Calculated properties

HSE06 predicts that a HgCsBrI2(010) slab (No. 11) (6.7 Å thick film) has a theoretical energy gap of 3.9 eV.
HSE06 gives In3PtPd2Ti3 (No. 189) an elastic modulus C13 of 87.12 GPa, an elastic modulus C33 of 171.9 GPa, an elastic modulus C44 of 52.26 GPa, a highest Γ-point phonon frequency of the simulation cell of 233.1 cm-1, a maximum site-projected spin moment of 0.726 μB and a ν_VRH of 0.315.
r2SCAN gives Cr2VC2 (No. 36) a D(E) averaged from about 0.4 eV below to about 0.4 eV above EF of 0.715 states/eV per atom and a formation energy referenced to the Cmcm phases of Cr3C2 and V3C2 of -12.40 meV atom⁻¹.
PBEsol gives AlZr3N (No. 63) a D(E) averaged from about 0.4 eV below to about 0.4 eV above EF of 0.619 states/eV per atom, a modulus of rigidity (Hill average) of 93.22 GPa, a polycrystalline Young's modulus (Hill) of 229.9 GPa, a ν_VRH of 0.233, a polycrystalline longitudinal sound velocity of 6.615 km/s and a polycrystalline transverse sound velocity of 3.903 km/s.
r²SCAN-L gives a neutral vacancy on the Sn sublattice in Zr5BSn3 (No. 193) (periodic cell with 36 atoms) a D(E) averaged from about 0.4 eV below to about 0.4 eV above EF of 0.676 states/eV per atom.
r2SCAN predicts that ZrSc3O6 (No. 11) has a B0 of 201 GPa.
PBEsol predicts that a neutral vacancy on the Se sublattice in a sheet of InSbSeTe2 (periodic cell with 35 atoms) (remark: doubtful) has a theoretical maximum bandgap in the neighbourhood of the Fermi energy of 0.238 eV.
PBEsol gives PtAu3B4 (C222) an atomic volume of 14 Å^3/atom.